First-principles data

Formula; Symmetry; Method; Remark; Result
Mn₃Fe₂Si₃; P6₃/mcm; DFT (r2SCAN); not an altermagnet; "transport spin polarization for the optimal current direction 0.00 %; largest altermagnetic band splitting 0.00 eV; mean altermagnetic band splitting 0.000 eV"
Li2CaSiO4; I-42m; DFT (r2SCAN); -; calculated minimum vertical gap between the valence and conduction bands 6.74 eV